Computed values

ordered Sn0.25Ge0.25Si0.5O2 (Imm2)
functional: DFT (PBEsol)
remark: doubtful: the cell and its end members may not have kept one structure
energy of mixing from SnSiO4 and GeSiO4 in the I41md structure: 22.88 meV/atom